DFT results

## CoGa₄Al (No. 140), neutral Al-on-Ga antisite defect (AlGa), cell size N_atoms = 24
r2SCAN results
avg. 1NN radial relaxation around the defect (+ outward, − inward): -0.003 angstrom
maximum host-atom displacement Δr_max: 0.033 angstrom

## Fe₈Zn (No. 139), neutral vacant Fe site (VFe) (14-fold site), cell size N_atoms = 27
PBEsol results
avg. 1NN radial relaxation around the defect (+ outward, − inward): -0.029 angstrom
maximum host-atom displacement Δr_max: 0.124 angstrom

## Sn2Ge3SeTe4 (Cm), neutral Te vacancy (site 1 of 4), 30-atom cell
r2SCAN+rVV10 results
avg. 1NN radial relaxation around the defect (+ outward, − inward): -0.214 angstrom
maximum host-atom displacement Δr_max: 0.263 angstrom

## Y₂Rh₃GaGe₄ (No. 115), neutral vacant Rh site (VRh) (4-fold site), cell size N_atoms = 30
r2SCAN results
avg. 1NN radial relaxation around the defect (+ outward, − inward): 0.062 angstrom
maximum host-atom displacement Δr_max: 0.160 angstrom

## Pb₂SSe (No. 6), neutral vacant S site (VS) (site 2 of 3), cell size N_atoms = 24
PBEsol results
avg. 1NN radial relaxation around the defect (+ outward, − inward): -0.033 angstrom
maximum host-atom displacement Δr_max: 0.125 angstrom

## Pd9CuIn2 (P4/mmm), neutral In-on-Pd antisite (site 1 of 4), 24-atom cell
r2SCAN results
avg. 1NN radial relaxation around the defect (+ outward, − inward): 0.008 angstrom
maximum host-atom displacement Δr_max: 0.029 angstrom

## NiAgCu₂Al₆ (No. 8), neutral Ag-on-Al antisite defect (AgAl) (site 3 of 6), cell size N_atoms = 30
r2SCAN results
avg. 1NN radial relaxation around the defect (+ outward, − inward): 0.034 angstrom
maximum host-atom displacement Δr_max: 0.178 angstrom

## Cd₃Ga₂GeO₈ (No. 8), neutral vacant O site (VO) (site 5 of 8), cell size N_atoms = 28
r2SCAN results
avg. 1NN radial relaxation around the defect (+ outward, − inward): -0.114 angstrom
maximum host-atom displacement Δr_max: 0.438 angstrom